Simulation summary

α-AlF₃(01-12) at the hexacoordinated surface site, ligand transfer F* + SiHCl(CH3)2 → H* + SiFCl(CH3)2, which hands H to a top Al atom (originally bonded to 6 F), cell area 1.92 nm² by r²SCAN+rVV10 -> d_H-Al (new bond, product) 1.57 Å